DFT results

Formula; Case; Theory; Remark; Initial-state contribution to the Zn 1s binding energy shift from the average over Zn atoms in the defect-free film [eV]; Initial-state Zn 1s core-level binding energy shift relative to the same atom in the defect-free structure [eV]
underdense amorphous InGaZnO4 of density 5.24 g/cm³; "Zn atom (bonded to 4 O; 3.06 Å from the defect) at an O vacancy (charge +2; the missing O was bonded to 2 In and 2 Zn; nearest metals Zn at 2.3 Å, In at 2.5 Å, Zn at 3.1 Å, Ga at 3.3 Å and In at 3.3 Å)"; DFT-r2SCAN; "not checked against measurements; a learned potential made the glass; without the cell's charged background, about 0.2 eV higher per unit of positive charge; with the core hole its sign may differ"; 0.03; 0.38